crystal & case & method & remark & 12 eV total electron ionisation (EI) cross-section [Å²] & 15 eV total electron ionisation (EI) cross-section [Å²] & 20 eV total electron ionisation (EI) cross-section [Å²] & 30 eV total electron ionisation (EI) cross-section [Å²] & 50 eV total electron ionisation (EI) cross-section [Å²] & 70 eV total electron ionisation (EI) cross-section [Å²] \\
\hline
gaseous EtOH & name: ethanol & binary-encounter-Bethe (BEB) theory on G0W0 levels//ωB97X-D3(BJ) & not checked against measurements & 0.0812 & 0.651 & 2.27 & 4.89 & 7.23 & 7.85 \\
gaseous TaCl5(CO) & name: carbonylpentachlorotantalum & binary-encounter-Bethe (BEB) theory on G0W0 levels//ωB97X-D3(BJ) & not checked against measurements & 0.244 & 3.12 & 8.92 & 16.8 & 22.9 & 24.0 \\